First-principles data

crystal, symmetry, method, ΔH_f [eV atom⁻¹]
cubic Hf6Fe16Si7, "Fm-3m, cubic", GGA-PBE, -0.56